Simulation summary

Q³ α-cristobalite SiO2(101) surface (4.9 SiOH nm⁻²), band of the Si-O stretch of OH bonded to Si (mixed with the bend of OH bonded to Si; motion of the slab's own bonds; 5 modes per cell) at the reacting site before the step O-H* + Hf(NEt2)4 → O-Hf(NEt2)3* + HNEt2, in-plane cell area of 1.6 nm²
functional: DFT-PBEsol
remark: such values missed their lab check in r2SCAN+rVV10
ω_harm (intensity-weighted mean): 905 cm⁻¹

H/Si(100)-(2×1) at 1 ML coverage (one H on each dimerized Si), gain peak (mostly the twist of CH2 bonded to C and Si) in the infrared difference spectrum (after less before, reacting groups only, field normal to the surface, 20 cm-1 line width) of the step Si-H* + Si(nPr)Cl3 → Si-Si(nPr)Cl2* + HCl, in-plane cell area of 1.2 nm²
functional: r2SCAN+rVV10
remark: the product may have lower forms
ω_harm: 1224 cm⁻¹

surface-hydroxylated α-Al2O3(0001) with bridge-bonded OH at an areal density of 15.3 nm⁻², loss peak (mostly the antisymmetric deformation of CH3 bonded to Si) in the infrared difference spectrum (after less before, reacting groups only, field normal to the surface, 20 cm-1 line width) of the step O-SiMe3* + TiCl4 → O-TiCl3* + SiMe3Cl (earlier: SiMe3(NMe2) binds at O-H and loses NMe2 as HNMe2), in-plane cell area of 1.4 nm²
functional: r2SCAN+rVV10
remark: such values missed their lab check in r2SCAN+rVV10; the product may have lower forms
ω_harm: 1489 cm⁻¹

Ru(0001), with a quarter layer of O in hcp hollows (2×2), band of the rock of CH3 bonded to Al and Ru (the lower in wavenumber of 2 such; one mode per cell) at the reacting site after the step AlMe3 → AlMe2* + Me*, 1.0 nm² cell
functional: rev-vdW-DF2
remark: such values missed their lab check in r2SCAN+rVV10; the product may have lower forms
ω_harm: 454 cm⁻¹

a-InGaZnO4 surface at a coverage of 6.9 OH/nm², band of the bend of OH bonded to In and Zr (the 2nd highest in wavenumber of 3 such; one mode per cell) at the reacting site after the step O-ZrCl3* + H2O → O-ZrCl2(OH)* + HCl (earlier: ZrCl4 binds at O-H and loses Cl as HCl), in-plane cell area of 1.2 nm²
functional: DFT-PBEsol
remark: such values missed their lab check in r2SCAN+rVV10; one small patch, and a learned potential made the glass; other bonds also changed, which the equation doesn't show; the product may have lower forms
ω_harm: 950 cm⁻¹

β-Si3N4(0001) with 6.0 NH2/nm² and 6.0 NH/nm², band of the N-C stretch of CH3 bonded to N (mixed with the N-C stretch of CH2 bonded to C and N; C-C stretch of CH3 bonded to C; the highest in wavenumber of 3 such; one mode per cell) at the reacting site after the step N-H* + Hf(NEtMe)4 → N-Hf(NEtMe)3* + HNEtMe, in-plane cell area of 1.5 nm²
functional: r2SCAN+rVV10
remark: such values missed their lab check in r2SCAN+rVV10; the product may have lower forms
ω_harm: 1131 cm⁻¹

o-hafnium(IV) oxide [No. 29], defect pair of Si incorporated on the Hf sublattice and Ti incorporated on the Hf sublattice (Si_Hf–Ti_Hf), charge 0, C1 symmetry, local vibrational mode: the only one, mostly of atoms other than the defect's Si
functional: DFT-r2SCAN
remark: its lab check passed, but had no case like this; may lie within the host's longitudinal optical band
harmonic vibrational wavenumber: 820 cm⁻¹

clean (111) surface of iridium, band of the antisymmetric C-H stretch of CH2 bonded to C and Ir (one mode per cell) at the reacting site after the step ZnEt2 → ZnEt* + Et*, in-plane cell area of 1.0 nm²
functional: r2SCAN+rVV10
remark: such values missed their lab check in r2SCAN+rVV10; noisy force constants; the product may have lower forms
ω_harm: 3059 cm⁻¹
Morse estimate of the anharmonic vibrational wave number: 2923 cm⁻¹
vibrational wavenumber in the harmonic approximation with hydrogen exchanged for deuterium: 2268 cm⁻¹